Iron incorporated on the palladium sublattice (Fe_Pd) in tetragonal Pd2CuAl [I4/mmm, no. 139] (25% Fe-doped) was studied in PBEsol+DMFT, where its largest screened d-shell local moment in the paramagnetic phase equals 2.033 μB and its largest instantaneous d-shell magnetic moment equals 2.377 μB. Within PBEsol, a neutral missing hafnium atom (v_Hf) (site 2 of 2) in tetragonal MgHf4Zr5 [P4/mmm, no. 123] (40-site supercell) is found to have a density of states N(E) averaged over approximately EF ± 0.4 eV of 1.222 states/eV per atom. Within r2SCAN, a (11-20)-oriented surface of hexagonal ScZn2 [P6/mmm, no. 191] (4.3-Å-thick slab) is found to have a density of states N(E) averaged over approximately EF ± 0.2 eV of 1.029 states/eV per atom. The (100) surface of MgCd4S3Te2 [I-4m2] (6.5 Å film) was studied in PET-OMat-S+D3(BJ) (machine-learned potential), where its surface energy equals 0.50 J m⁻². Within r2SCAN, silver incorporated on the vanadium sublattice (Ag_V) in cubic VIr3 [Pm-3m, no. 221] (on 1 of 8 sublattice sites) is found to have a substitutional energy of 3.51 eV. Within PET-MAD-S 1.6 (machine-learned potential), monoclinic Cd3Hg2Se3S2 [Cm, no. 8] is found to have a Voigt–Reuss–Hill shear modulus of 14.28 GPa, an E_VRH of 39.19 GPa, a highest Gamma-point phonon wavenumber of the calculated cell of 271.1 cm-1, an enthalpy of mixing ΔH_mix from the Imm2 end members Cd3Hg2Se5 and Cd3Hg2S5 of 6.786 meV/atom, a VRH Poisson's ratio of 0.372 and a polycrystalline longitudinal sound velocity of 3.357 km/s. Ruthenium incorporated on the iridium sublattice (Ru_Ir) in monoclinic IrN2 [P2_1/c, no. 14] (on 1 of 12 sublattice sites) was studied in SG4 (remark: doubtful: it includes the strain energy of another functional's geometry), where its substitutional energy equals -0.01 eV. Within HSE06, sodium incorporated on the tantalum sublattice (Na_Ta) in hexagonal Ta2N [P-31m, no. 162] (on 1 of 18 sublattice sites) is found to have a density of states N(E) averaged over approximately EF ± 0.4 eV of 0.236 states/eV per atom.